1. Ti2NbCN2 [Immm, orthorhombic], (001) face, 13.7 Å thick film: DFT-PBEsol ⟨d_NN⟩ 2.093 Å, slab thickness between the outermost nuclei 12.11 Å, shortest interatomic distance 2.016 Å
2. BaSrF2I2 [P21/m], (010) surface, 9.1 Å film: DFT-PBEsol ⟨d_NN⟩ 2.667 Å, slab thickness between the outermost nuclei 7.261 Å, shortest interatomic distance 2.237 Å
3. NaIn [Pm-3m, cubic], (110) face, 10.7 Å thick film: DFT-PBE ⟨d_NN⟩ 3.247 Å, slab thickness between the outermost nuclei 9.651 Å, shortest interatomic distance 3.158 Å
4. WMoGe2, (10-10) film, about 8 Å thick, with Si for the outermost Ge: DFT-PBEsol ⟨d_NN⟩ 2.492 Å, distance between the outermost atomic planes 6.982 Å, nearest-neighbour distance from a substitution site to the rest of the slab 2.471 Å
5. cubic ScN, (001) face, 6.7 Å thick film: DFT-PBEsol ⟨d_NN⟩ 2.178 Å, slab thickness between the outermost nuclei 4.371 Å, shortest interatomic distance 2.171 Å
6. wolframite-type MnMoO4 [P2/c], (001) surface, 5.0 Å film: DFT-PBE (remark: not the ground state) ⟨d_NN⟩ 1.813 Å, slab thickness between the outermost nuclei 4.288 Å, shortest interatomic distance 1.778 Å
7. Sc3InN4 [R-3m], (11-20) surface, 4.8 Å film: DFT-PBEsol ⟨d_NN⟩ 2.174 Å, slab thickness between the outermost nuclei 3.323 Å, shortest interatomic distance 2.065 Å
8. Cd, (001) thin film, thickness ~11 Å, Mn replacing the outermost Cd atoms: DFT-PBE ⟨d_NN⟩ 2.899 Å, distance between the outermost atomic planes 7.761 Å, nearest-neighbour distance from a substitution site to the rest of the slab 2.844 Å
9. rock-salt TiN [Fm-3m], (110) surface, 6.0 Å film: DFT-PBE ⟨d_NN⟩ 2.014 Å, slab thickness between the outermost nuclei 4.444 Å, shortest interatomic distance 1.982 Å
10. Ga6P3Sb2As [C2, monoclinic], (100) face, 12.3 Å thick film: DFT-r2SCAN ⟨d_NN⟩ 2.411 Å, slab thickness between the outermost nuclei 10.93 Å, shortest interatomic distance 2.326 Å
11. ScPd5I2 [I4/mmm, tetragonal], 2D form, 2 ML: PBE+D3(BJ) ⟨d_NN⟩ 2.741 Å, distance between the outermost atomic planes 17.23 Å, avg. interlayer spacing 9.755 Å
12. BiSbS2I2 [Pmc21, orthorhombic], 2D form, 1-layer-thick film: PBE+D3(BJ) ⟨d_NN⟩ 2.753 Å, distance between the outermost atomic planes 11.17 Å, lattice parameter a 4.112 Å, cell parameter along the b axis 8.728 Å
13. CdZnTe2 [R3m], (11-20) surface, 6.8 Å film: DFT-PBE ⟨d_NN⟩ 2.679 Å, slab thickness between the outermost nuclei 5.032 Å, shortest interatomic distance 2.613 Å
14. AlGaN2 [P-4m2, tetragonal], (100) face, 4.7 Å thick film: DFT-r2SCAN ⟨d_NN⟩ 1.843 Å, slab thickness between the outermost nuclei 3.194 Å, shortest interatomic distance 1.786 Å
15. SnGeO4 [I-4m2, tetragonal], (100) face, 5.8 Å thick film: DFT-r2SCAN ⟨d_NN⟩ 1.879 Å, slab thickness between the outermost nuclei 5.017 Å, shortest interatomic distance 1.735 Å
16. Sn2GeSeTe2 [P3m1, trigonal], (11-20) face, 4.3 Å thick film: DFT-PBEsol ⟨d_NN⟩ 2.748 Å, slab thickness between the outermost nuclei 2.188 Å, shortest interatomic distance 2.536 Å
17. Pt2Mo-type VNi2, (100) face, 3.7 Å thick film: DFT-PBEsol ⟨d_NN⟩ 2.348 Å, slab thickness between the outermost nuclei 2.362 Å, shortest interatomic distance 2.196 Å
18. CdCl2 [R-3m, rhombohedral], 2D form, 1-layer-thick film: r2SCAN+D3(BJ) ⟨d_NN⟩ 2.645 Å, distance between the outermost atomic planes 2.906 Å, lattice parameter a 3.828 Å
19. B1 NaCl, (110) face, 7.9 Å thick film: DFT-PBEsol ⟨d_NN⟩ 2.707 Å, slab thickness between the outermost nuclei 5.997 Å, shortest interatomic distance 2.688 Å
20. MgZn3O4 [P3m1, trigonal], (11-20) face, 8.1 Å thick film: DFT-PBEsol ⟨d_NN⟩ 1.922 Å, slab thickness between the outermost nuclei 6.551 Å, shortest interatomic distance 1.857 Å
21. Hf4PtCd [C2/m], (100) surface, 5.8 Å film: DFT-PBE ⟨d_NN⟩ 2.872 Å, slab thickness between the outermost nuclei 3.517 Å, shortest interatomic distance 2.851 Å
22. SnC [P3m1, trigonal], (11-20) face, 5.4 Å thick film: DFT-PBE ⟨d_NN⟩ 1.893 Å, slab thickness between the outermost nuclei 4.156 Å, shortest interatomic distance 1.301 Å
23. InGa3N4 [Cm, monoclinic], (010) face, 6.5 Å thick film: DFT-PBEsol ⟨d_NN⟩ 1.909 Å, slab thickness between the outermost nuclei 5.172 Å, shortest interatomic distance 1.841 Å
24. ThCr2Si2-type SrCo2P2 [I4/mmm, tetragonal], (101) face, 10.6 Å thick film: DFT-PBEsol ⟨d_NN⟩ 2.338 Å, slab thickness between the outermost nuclei 9.615 Å, shortest interatomic distance 2.099 Å